| Formula | Space group | Method | Computed band gap [eV] |
|---|---|---|---|
| sodium magnesium antimonide (NaMgSb) | P4/nmm | DFT-LDA | 0.98 |